DFT results

MACE-MPA-0 (machine-learned potential) run on orthorhombic CuNi₃Al₆ intermetallic (Amm2, No. 38) finished: heat of formation = -0.39 eV per atom
r2SCAN+D3(BJ) run on rhombohedral C1 Se3 Ta3 (R-3, No. 148) finished: mean density of states in a window of roughly ±0.4 eV centred on E_F = 0.392 states/eV per atom
HSE06 run on tetragonal Mg₁₂PtIn₃ intermetallic (P4/mmm, No. 123), neutral In vacancy (site 1 of 2), 32-atom cell finished: mean density of states in a window of roughly ±0.4 eV centred on E_F = 0.374 states/eV per atom
PBEsol run on tetragonal PtIn₂ intermetallic (I4/mcm, No. 140), (101) surface plane, 10.6 Å film (remark: doubtful) finished: mean density of states in a window of roughly ±0.2 eV centred on E_F = 0.456 states/eV per atom
PBEsol run on orthorhombic Br3 I1 K2 Pt1 (Amm2, No. 38) finished: speed of sound (shear waves, polycrystal) = 1.208 km s⁻¹, Debye temperature (elastic) = 122.5 K
r2SCAN+D3(BJ) run on trigonal ordered TiMoS₃.₅Te₀.₅ (P3m1, No. 156), Zr at the Ti position (3-fold site), 1 in 8 finished: substitutional energy = -0.11 eV
r2SCAN run on hexagonal PdAg₃ intermetallic (P6₃/mmc, No. 194), neutral Pd-on-Ag antisite defect, 24-atom cell, Pd-rich finished: energy of formation = -0.05 eV
vdW-DF3-opt1 run on tetragonal La₂NiGa₁₀ intermetallic (I4/mmm, No. 139), (101) surface plane, 12.7 Å film finished: mean density of states in a window of roughly ±0.2 eV centred on E_F = 0.326 states/eV per atom
LDA run on ZrIr4Sn6, (001) film, about 10 Å thick (on the ordered crystal's own axes), with Pb for the outermost Sn finished: mean density of states in a window of roughly ±0.2 eV centred on E_F = 0.501 states/eV per atom
HSE06+D3(BJ) run on monoclinic S3 Sb2 (P2₁/m, No. 11), two-dimensional crystal, 2 layers finished: m_e* = 0.25 m₀
r2SCAN+rVV10 run on orthorhombic MnPd₃PtZn₃ intermetallic (Pmmm, No. 47) finished: mean density of states in a window of roughly ±0.4 eV centred on E_F = 0.237 states/eV per atom, spin polarisation of the electronic states near the Fermi level = -15.14 %, highest spin moment of any atom = 4.194 μB, enthalpy of mixing ΔH_mix from the Pmmm end members MnPd₄Zn₃ and MnPt₄Zn₃ = -13.81 meV atom⁻¹
SevenNet-0+D3(BJ) (machine-learned potential) run on monoclinic ordered HgS₀.₂Se₀.₂Te₀.₆ (Cm, No. 8), neutral S-on-Te antisite defect (site 2 of 3), 30-atom cell, from the pure elements finished: energy of formation = -0.18 eV
r2SCAN+SOC run on tetragonal lanthanum scandium rhodium phosphide (La₂ScRh₄P₃) (P-4m2, No. 115), Sb at the P position (8-fold site), 1 in 12 finished: substitutional energy = 0.49 eV
rMS-RPBEl run on tetragonal C1 N4 Ti5 (I4/mmm, No. 139), (001) surface plane, 10.6 Å film finished: WF = 2.41 eV
HISS+SOC run on monoclinic calcium lanthanum silver telluride (CaLaAgTe₃) (P2₁/m, No. 11), (010) surface plane, 8.7 Å film finished: electron affinity (EA) = 3.50 eV
BLYP run on monoclinic FePd₃Ni₂ intermetallic (P2/m, No. 10) finished: total magnetic moment per atom = 0.89 μB/atom
DD-RSH-CAM run on rhombohedral lithium nickel fluoride (LiNiF₃) (R-3, No. 148), neutral Ni vacancy (site 2 of 2), 40-atom cell finished: theoretical maximum gap around the Fermi energy = 6.921 eV, theoretical E_gap (HOMO-LUMO) = 0.000 eV, cell spin magnetic moment = 0.000 μB, highest spin moment of any atom = 1.869 μB
HSE06 run on tetragonal ordered Mg₀.₅Hg₀.₅SiAs₂ (I-4, No. 82), Te at the As position, 1 in 20 finished: theoretical maximum gap around the Fermi energy = 1.341 eV, theoretical E_gap (HOMO-LUMO) = 0.000 eV
r2SCAN+rVV10 run on tetragonal CoAu₈ intermetallic (I4/mmm, No. 139) (remark: not the ground state) finished: theoretical energy band gap = 0.00 eV
r2SCAN+rVV10 run on Sc4Mn4PbSi3 (I4mm) finished: V/N = 18.2 Å^3/atom
HSE06 run on magnesium lanthanum iridium germanide (MgLaIrGe₂), (100) slab, about 12 Å thick finished: mean density of states in a window of roughly ±0.2 eV centred on E_F = 0.366 states/eV per atom
PET-OMAD-S (machine-learned potential) run on tetragonal Hf₄Ru₃Ir intermetallic (I4/mmm, No. 139), (100) surface plane, 9.1 Å film finished: surface formation energy = 2.10 J m⁻²
TPSS run on hexagonal Al3 Ge1 Mg3 Pd1 Sn1 (P-6, No. 174) (remark: doubtful: it includes the strain energy of another functional's geometry) finished: enthalpy of mixing ΔH_mix from the P-62m end members Mg₃PdAl₃Ge₂ and Mg₃PdAl₃Sn₂ = 7.142 meV atom⁻¹
PBEsol+DMFT run on V4AgTe8 (F-43m), (001) surface, 10.9 Å film finished: largest screened d-shell local moment in the paramagnetic phase = 1.947 μB, maximum short-time (τ = 0) d-shell moment = 2.525 μB